DFT results

We ran r2SCAN+rVV10//rev-vdW-DF2 on CH3CH2CH2* → CH3CH2CH* + H* on Co/Si-terminated CoSi(100) (remark: the same calculation in rev-vdW-DF2 missed its lab check; the slab's lower magnetic state isn't used) and found that its activation barrier from the adsorbed reactant is 0.63 eV.

We ran B2GP-PLYP-D3(BJ)//ωB97X-D3(BJ) on the EI fragmentation SiH2(NCO) + e⁻ → [NCO]⁺ + SiH2 + 2e⁻ (gas phase) (remark: not checked against measurements) and found that its thermochemical threshold energy at 0 K is 15.89 eV.

We ran PBEsol on HSE06 geometries on the N_O-Si_Hf complex in baddeleyite-type HfO2 (charge +2, spin 1/2, on the O site with 3 Hf at a mean 2.08 Å, about C1 symmetry, nucleus: Si with 4 O at 1.71 to 1.78 Å and 1 N at 1.82 Å, part of the defect, 1.82 Å from the atom with the most spin) (remark: the isotropic part lacks core polarization) and found that its isotropic ²⁹Si hyperfine coupling a is 21.4 MHz and its axial ²⁹Si hyperfine coupling b (A∥ = a + 2b) is -0.87 MHz.

When off-center substitutional H at the Al site in Al3Nb (space group I4/mmm, tetragonal) (the 2b Al site, D022 structure) is calculated with PBEsol + defect scattering theory (remark: not checked against measurements; only the initial slope, as a whole at.% may add far less; may not be converged with the cell's size), the residual resistivity in the dilute limit (averaged over directions) is 71.6 μΩ cm per at.%.

When the solution equilibrium C2H4N4 ⇄ C2H3N4⁻ + H⁺ (solvent: water) (ligand, in any protonation state: 3-amino-1,2,4-triazole) is calculated with PBE0-D3(BJ)/SMD//B3LYP-D4 with no outer waters and a literature proton hydration energy (remark: the same calculation in ωB97M-V/SMD missed its lab check; the method's mean absolute error on like measurements is 3.8 log units), the pKa at 25 °C is 17.8.

When the gas-phase ligand exchange Ir(acac)(CO)2 + SiH3N(CH3)2 → Ir(N(CH3)2)(CO)2 + SiH3OC(CH3)(CHC(CH3)(O)) (acac: acetylacetonate) is calculated with ωB97M-V//ωB97X-D3(BJ) (remark: not checked against measurements; a far lower saddle may exist), the transition-state enthalpy at 298 K (relative to the separated reactants, singlet path, step 2 of 2) is 75.5 kJ/mol.

We ran r2SCAN+rVV10 on a short-circuited metal-ferroelectric-metal capacitor of P4mm PbTiO3(001) with SrO-terminated SrRuO3(001) as the metal (17 cation planes thick, ending in TiO2, cubic perovskite SrRuO3 strained to fit the film, abrupt single-domain model, with Zr in place of all the outermost cations at its top interface, polarized away from the top interface, at the interface that the polarization points away from) (remark: not checked against measurements) and found that its areal density of contacts from the film's Zr to the electrode's Sr is 26.6 per nm², its shortest length of contacts from the film's Zr to the electrode's Sr is 3.53 Å and its mean length of contacts from the film's Zr to the electrode's Sr is 3.53 Å.

When the N_C-Si_C complex in cubic diamond (C) (in its lowest form at each charge) is calculated with r2SCAN, the relaxation volume (charge 0) is 10.4 Å³, the slope of the formation energy with tensile biaxial strain in the (001) plane (charge 0, minimum over orientations) is -562 meV/%, the slope of the formation energy with tensile biaxial strain in the (001) plane (charge 0, maximum over orientations) is -439 meV/%, the slope of the formation energy with tensile strain under uniaxial stress along [110] (charge 0, minimum over orientations) is -365 meV/% and the slope of the formation energy with tensile strain under uniaxial stress along [110] (charge 0, maximum over orientations) is -186 meV/%.

When an O atom (bonded to 2 In and 2 Zn; 3.37 Å from the defect) at interstitial H (charge -1; as H on metal; nearest metals Zn at 1.7 Å, In at 1.8 Å, In at 3.1 Å, Zn at 3.1 Å and In at 3.3 Å) in amorphous In-Zn oxide (In:Zn = 1:1) is calculated with r2SCAN (remark: not checked against measurements; a learned potential made the glass; usually not the lowest form at this charge; includes a lasting rearrangement of the glass; without the cell's charged background, about 0.2 eV higher per unit of positive charge; with the core hole its sign may differ), the initial-state O 1s binding-energy shift (relative to its element's mean in the defect-free film) is -0.03 eV and the initial-state O 1s binding-energy shift (relative to the same atom without the defect) is -0.10 eV.

When the gas-phase dissociation SiBr2I → SiBr2 + I is calculated with r2SCAN-D4//ωB97X-D3(BJ) (remark: not checked against measurements), the bond dissociation energy at 0 K is 1.72 eV.

When the gas-phase ion-pair formation e⁻ + Si(OEt)4 → Si(OEt)3⁺ + OEt⁻ + e⁻ is calculated with r2SCAN-D4//ωB97X-D3(BJ) (remark: not checked against measurements), the thermochemical threshold energy at 0 K is 9.36 eV.

When an O atom (bonded to 4 In; 3.34 Å from the defect) at an O vacancy holding two H (charge 0; as two H on metals; the missing O was bonded to 4 In; nearest metals In at 2.1 Å, In at 2.2 Å, In at 2.3 Å, In at 2.3 Å and In at 3.4 Å) in amorphous mixed oxide of indium, gallium and zinc in the atomic proportions 10:1:1 is calculated with HSE06 on r2SCAN geometries (remark: such values missed their lab check; a learned potential made the glass), the quadrupole coupling C_Q of ¹⁷O is -2.63 MHz.

We ran HSE06 on r2SCAN geometries on an O atom (bonded to 3 In and 1 Ga at 1.94 to 2.46 Å) in amorphous mixed oxide of indium, gallium and zinc in the atomic proportions 1:2:1 (defect-free, quenched sample 4) (remark: such values missed their lab check; a learned potential made the glass) and found that its quadrupole coupling C_Q of ¹⁷O is 2.63 MHz.

When adsorbed CH3I on the Si-terminated (011) facet of IrSi (axes chosen so that b < a < c) is calculated with optB88-vdW//rev-vdW-DF2 (remark: the same calculation in rev-vdW-DF2 missed its lab check), the adsorption energy (negative if bound) is -0.66 eV and the formation energy (against CH4(g), HI(g) and H2(g)) is -0.02 eV.

When an O atom (bonded to 2 In and 1 Ga; 3.24 Å from the defect) at an O vacancy holding one H (charge -1; as H on metal; the missing O was bonded to 1 In, 2 Ga and 1 Zn; nearest metals Ga at 1.3 Å, In at 1.7 Å, Zn at 2.7 Å, Ga at 3.1 Å and Zn at 3.3 Å) in amorphous In-Ga-Zn oxide (In:Ga:Zn = 2:1:3) is calculated with r2SCAN (remark: such values missed their lab check; a learned potential made the glass; metals trap two of the electrons, and in HSE06 such forms are almost never as stable as charge +1), the quadrupole coupling C_Q of ¹⁷O is 4.47 MHz and the field-gradient asymmetry η is 0.48.

When an In atom (neighbours O at 2.08, 2.08, 2.12 and 2.14 Å; H at 1.82 Å; nearest metal Zn at 3.28 Å; 1.82 Å from the defect) at an O vacancy holding one H (charge +1; as H on metal; the missing O was bonded to 3 In; nearest metals In at 2.1 Å, In at 2.1 Å, In at 2.1 Å, Ga at 3.5 Å and In at 3.8 Å) in amorphous mixed oxide of indium, gallium and zinc in the atomic proportions 3:1:1 is calculated with HSE06 ΔSCF on r2SCAN geometries (remark: not checked against measurements; a learned potential made the glass; without the cell's charged background, about 0.2 eV higher per unit of positive charge), the core-level In 3d binding-energy shift (relative to its element's mean in the defect-free film) is 0.30 eV.

When N_O in amorphous In-Ga-Zn-O (In:Ga:Zn = 2:2:1) (at an O site originally bonded to Ga at 1.89 Å, In at 2.08 Å, In at 2.09 Å) is calculated with HSE06 (relaxed in HSE06) (remark: a learned potential made the glass; not checked against measurements, and a related check on crystals missed; the RPA puts such levels lower in energy; one site in one model), the transition level below conduction band (+1/-1) is 0.62 eV.

We ran RPBE//rev-vdW-DF2 on the surface reaction Al(acac)(ads) → Al(ads) + acac(ads) on Ru(10-15) (acac: acetylacetonate) (remark: the barrier may be too low, as DFT didn't follow the whole path) and found that its activation barrier from the adsorbed reactant is 1.12 eV.

We ran HSE06 on r2SCAN geometries on an O atom (bonded to 2 In and 1 Ga; 3.28 Å from the defect) at an O vacancy holding two H (charge 0; as two H on metals; the missing O was bonded to 2 In, 1 Ga and 1 Zn; nearest metals In at 2.1 Å, Zn at 2.2 Å, Ga at 2.3 Å, In at 2.6 Å and Zn at 3.0 Å) in InGaZnO4 in the amorphous state (remark: such values missed their lab check; a learned potential made the glass) and found that its quadrupole coupling C_Q of ¹⁷O is 5.45 MHz.

When 1.5×10²¹ cm⁻³ In-doped Si3Ge (P-4m2 host, Si-site dopant fraction 4.17%) (ordered alloy, periodic array of neutral dopants, site beside 2 Si and 2 Ge, at the undoped r2SCAN lattice, site symmetry mm2) is calculated with r2SCAN (remark: not checked against measurements; another form is close in energy, and other methods may prefer it), the mean nearest-neighbor distance of In is 2.536 Å, the shortest nearest-neighbor distance of In is 2.520 Å, the longest nearest-neighbor distance of In is 2.552 Å, the displacement of In from the lattice site is 0.02 Å, the mean nearest-neighbor distance of the replaced atom in the undoped host is 2.379 Å and the mean linear lattice strain if the cell were freed is 0.589 %.

We ran r2SCAN with half a core hole on an O atom (neighbours Ga at 1.92 Å (which has 4 O), Ga at 1.98 Å (4 O), Zn at 2.06 Å (4 O), Zn at 2.09 Å (4 O); 1.46 Å from the defect) at an O vacancy (charge +2; the missing O was bonded to 1 In, 1 Ga and 2 Zn; nearest metals Zn at 1.7 Å, Zn at 2.1 Å, Ga at 2.3 Å, In at 2.7 Å and Zn at 3.1 Å) in amorphous mixed oxide of indium, gallium and zinc in the atomic proportions 1:1:4 (1 eV broadening, energy scale calibrated to ZnO's measured peak) (remark: not checked against measurements; a learned potential made the glass) and found that its peak cross-section of the O K-edge absorption (the only peak) is 1.53 Mb.

When the gas-phase dissociative electron attachment e⁻ + GeEtCl → GeEt⁻ + Cl is calculated with B2GP-PLYP-D3(BJ)//ωB97X-D3(BJ) (remark: not checked against measurements), the thermochemical threshold energy at 0 K is 3.34 eV.

When CH3C(O)CHCHCHCH* → CH3C(O)CHCHCHC* + H* on Rh(211) is calculated with rev-vdW-DF2, the C-H distance in the transition state (breaking bond) is 1.38 Å, the magnitude of the transition state's imaginary frequency (rigid slab) is 249 cm-1, the net Bader charge on the adsorbate in the transition state is -0.76 e and the zero-point correction to the forward barrier is -0.16 eV.

We ran scalar-relativistic ωB97M-V on the Kr + Cs system (two neutral atoms in free space) (lowest electronic state found, head-on collision, by centre-of-mass energy) (remark: not checked against measurements) and found that its distance of closest approach (at 1 eV) is 2.776 Å, its distance of closest approach (at 3 eV) is 2.438 Å, its distance of closest approach (at 10 eV) is 2.046 Å, its distance of closest approach (at 30 eV) is 1.674 Å, its distance of closest approach (at 100 eV) is 1.282 Å and its distance of closest approach (at 300 eV) is 0.966 Å.